1. alpha-Al2O3, Ca–C defect pair (CaAl–CO), charge 0, spin 1/2, about C1 symmetry, nucleus: Ca with 5 O at 2.10 to 2.48 Å and 1 C at 2.31 Å, part of the defect, 2.31 Å from the atom with the most spin: HSE06 hybrid DFT (remark: this charge is never the stable one) ⁴³Ca nuclear quadrupole coupling constant -5.33 MHz, asymmetry parameter of the electric-field-gradient (EFG) tensor 0.14, atomic spin population (Voronoi partitioning) 0.007 electrons, net s-electron spin within the atom's projector augmented-wave sphere -0.001 electrons, Nd↑ − Nd↓ in the atom's PAW sphere 0.003 electrons
2. monoclinic HfO2 (P21/c), C on O's site next to Ca on Hf's site, charge -1, spin 1/2, on the O site with 3 Hf at a mean 2.08 Å, about C1 symmetry, nucleus: Ca with 6 O at 2.20 to 2.41 Å, part of the defect, 2.93 Å from the atom with the most spin: r2SCAN on HSE06 geometries ⁴³Ca nuclear quadrupole coupling constant -3.93 MHz, atomic spin population (Voronoi partitioning) -0.001 electrons
3. wurtzite GaN (P63mc, hexagonal), Li–Ca defect pair (LiGa–CaGa), charge -2, spin 1/2, about Cs symmetry, nucleus: Ca with 5 N at 2.19 to 2.93 Å, part of the defect, 2.19 Å from the atom with the most spin: PBEsol on HSE06 geometries ⁴³Ca nuclear quadrupole coupling constant 1.69 MHz, atomic spin population (Voronoi partitioning) 0.038 electrons
4. wurtzite AlN (P63mc), Ca on Al's site next to Li on Al's site, charge 0, spin 1/2, about C1 symmetry, nucleus: Ca with 5 N at 2.21 to 2.89 Å, part of the defect, 2.48 Å from the atom with the most spin: DD-PBE0 on HSE06 geometries ⁴³Ca nuclear quadrupole coupling constant -1.58 MHz, atomic spin population (Voronoi partitioning) 0.013 electrons
5. monoclinic Ga2O3, Fe–Ca defect pair (FeGa–CaGa), charge -1, spin 5/2, on the Ga site with 6 O at a mean 2.00 Å and the Ga site with 6 O at a mean 2.00 Å, about C1 symmetry, nucleus: Ca with 6 O at 2.16 to 2.31 Å, part of the defect, 3.08 Å from the atom with the most spin: DD-PBE0 on HSE06 geometries ⁴³Ca nuclear quadrupole coupling constant -2.83 MHz, atomic spin population (Voronoi partitioning) 0.000 electrons